Computed values

formula  space group  theory  remark  result
PtSe₂(0001)/KNO₃(112̄0) stack  -  r2SCAN+rVV10  -  minimum atom–atom distance between film and substrate 3.14 Å; interfacial dipole 0.123 eV
Au(111)–Bi₂O₃(010) interface  -  r2SCAN+rVV10 with HSE06 band edges  -  electron injection barrier 1.71 eV
P-6m2 TaN(10-11) on R-3m Bi2Te3(0001)  -  r2SCAN+rVV10  -  minimum atom–atom distance between film and substrate 2.82 Å
Ir(100)/cubic CdS(110) Schottky contact, coincidence cell 4  -  r2SCAN+rVV10 with HSE06 band edges  this method failed a lab check: a barrier's change between two metals on one substrate  electron injection barrier 0.435 eV; hole injection barrier 1.68 eV
BeSnAsP  Cc  evGW0  -  theoretical band gap 1.64 eV
CdPSe₃/PtSSe heterobilayer  -  r2SCAN+rVV10 with HSE06 band edges  -  electron barrier from PtSSe into CdPSe₃ -0.0147 eV
NbP(103)/LiGa(111) stack, coincidence cell 2  -  r2SCAN+rVV10  -  interface separation energy 1.55 J m⁻²; minimum atom–atom distance between film and substrate 2.36 Å; work function difference (NbP minus LiGa) 1.87 eV
Fe(110)/PdCu₃(110) stack  -  r2SCAN+rVV10  -  interface separation energy 3.66 J m⁻²; minimum atom–atom distance between film and substrate 2.38 Å; work function difference (Fe minus PdCu₃) 0.179 eV
P-43m Cu3NbSe4(100) on P-43m Cu3VSe4(100)  -  r2SCAN+rVV10  -  minimum atom–atom distance between film and substrate 2.38 Å
Rh/CdTe(001) contact  -  r2SCAN with HSE06 band edges  this method failed a lab check: a barrier's change between two contacts on one III–V crystal; this method failed a lab check: a barrier's change between two nitrides or other such compounds on Si or Ge  electron injection barrier 0.378 eV; hole injection barrier 0.865 eV
CsS(101)/Si(111) heterojunction, coincidence cell 3  -  r2SCAN+rVV10 with HSE06 band edges  -  hole barrier from CsS into Si -1.73 eV; electron barrier from Si into CsS -0.142 eV
LaH₂(110)/GaAs(110) Schottky contact  -  r2SCAN+rVV10 with HSE06 band edges  this method failed a lab check: a barrier's change between two metals on one substrate  electron injection barrier 0.342 eV; hole injection barrier 0.964 eV